Computed values

DFT-PBEsol predicts that a vanadium substitutional on copper in chalcopyrite-type CuPN₂ (sublattice concentration 1/8) has a net spin magnetic moment per cell of 3.969 Bohr magnetons and a maximum site-projected spin moment of 2.307 Bohr magnetons.

DFT-r2SCAN predicts that a neutral sulfur-on-tellurium antisite (site 3 of 6) in Cd₈SSeTe₆ (#160) (supercell of 48 atoms) has a calculated widest band gap in the vicinity of the Fermi level of 0.676 eV and a calculated gap between the highest occupied and lowest unoccupied levels of 0.676 eV.

PET-OMAD-S (machine-learned potential) gives B8P2As2BiSb3 (Pm) a transverse acoustic velocity vT in polycrystalline form of 3.666 km/s and an elastic-constant Debye temperature TD of 485.9 K.

DFT-r2SCAN predicts that a calcium substitutional on niobium in Nb₃Te₄ (#176) (sublattice concentration 1/12) has a density of states N(E) averaged over approximately EF ± 0.4 eV of 0.409 states/eV per atom.

DFT-PBEsol gives SnNiSrSi (#6) an atomic volume of 20.8 Å³/atom.

DFT (LDA) predicts that a germanium substitutional on tin in antiperovskite SnCa₃O (sublattice concentration 1/8) (remark: doubtful: it includes the strain energy of another functional's geometry) has a substitutional energy of 0.33 eV.

DFT-HSE06 predicts that a (1 0 0)-oriented Ti₂Se surface (#12) (20.6-Å-thick slab) has a density of states N(E) averaged over approximately EF ± 0.2 eV of 0.464 states/eV per atom.

DFT-PBEsol gives a (112̄0)-oriented GaInNAs surface (#160) (3.7-Å-thick slab) an ionisation energy of 5.31 eV.

SOGGA predicts that GaYN₂ (#152) has an E_f of -1.05 eV/atom.

DFT-HSE06 gives the (10-10) surface of ScGaAl2O6 (P-3m1) (10.9 Å film) a calculated lowest direct band-gap energy E_dir of 4.042 eV.

MS0 gives Au₄PtNiCd₆ (#139) (remark: doubtful: it includes the strain energy of another functional's geometry) an E_f of -0.14 eV/atom.

PET-MAD-S 1.6 (machine-learned potential) gives Zn₂KCsAs₂ (#164) a minimum optical phonon frequency ω_min at the Γ point (imaginary modes negative) of 47.28 cm-1.

DFT-r2SCAN gives a neutral Zn vacancy (next to 4 S) in CdZn3S3Se (P3m1) (32-atom cell) an average outward displacement of the defect's nearest neighbors of -0.019 Å and a maximum host-atom displacement Δr_max of 0.215 Å.

EAM (force field) gives Ag₅Ni₄ (#139) an atomic volume of 14.9 Å³/atom.

PET-OMat-S (machine-learned potential) gives Sn₂Fe₃Mn₃ (#6) a bulk elastic modulus of 84 GPa.

SevenNet-0 (machine-learned potential) predicts that the (001) surface of NpSb (Fm-3m) (15.3 Å film) has a surface formation energy of 0.65 J/m2.

DFT-r2SCAN predicts that As substituting for Sb in Ba2SbTe5 (I4mm) (1 in 4) has a lattice parameter along the a axis of 8.302 Å, a cell length c of 8.823 Å, an average distance from the dopant site to its 5 nearest neighbors of 2.882 Å and a change in cell volume per atom of -1.175 %.

DFT-r2SCAN predicts that Ta substituting for W (next to 6 Se) in a sheet of W2Mo3S2Se8 (25% Ta) has a vacuum work function of 5.54 eV.

DFT-HSE06 predicts that AlV₃ (#123) has a density of states N(E) averaged over approximately EF ± 0.2 eV of 0.521 states/eV per atom and an average Fermi velocity of 3.678 10⁵ m/s.

DFT-PBEsol gives a (112̄0)-oriented Ge₄S₂SeTe surface (#160) (5.9-Å-thick slab) an ionisation energy of 4.78 eV.

MS-B86bl predicts that In₅Ru₄La₉ (#139) has a density of states N(E) averaged over approximately EF ± 0.4 eV of 0.725 states/eV per atom.

HISS predicts that a (112̄0)-oriented Zn₃BeSe₄ surface (#160) (3.9-Å-thick slab) has an EA of 2.80 eV.

DFT-PBEsol predicts that a neutral selenium monovacancy (4-fold site) in Cu₄CsSe₃ (#123) (supercell of 32 atoms) has an average outward displacement of the defect's nearest neighbors of -0.063 Å and a maximum host-atom displacement Δr_max of 0.211 Å.

DFT (LDA) predicts that a cadmium substitutional on palladium in L12 Pd₃Ti (sublattice concentration 1/24) has a density of states N(E) averaged over approximately EF ± 0.4 eV of 1.192 states/eV per atom.